Simulation summary

glassy ZrSiO4, reaction Zr-O + H2O → Zr-OH + H-O of one molecule with one Zr-O bond, at one 1.99 Å bond picked as typical, with the attacked Zr bonded to 8 O, and the leaving O to 1 Si and 1 Zr at an angle of 160° to the bond, in the product
functional: r2SCAN+rVV10
remark: a learned potential made the glass; other bonds change too; the attacked bond doesn't fully break
Bader effective charge of the Zr being attacked: 2.70 e
leaving O Bader charge: -1.50 e
Bader effective charge of the O atom originating from the molecule: -1.33 e
QTAIM charge of the transferred H atom: 0.68 e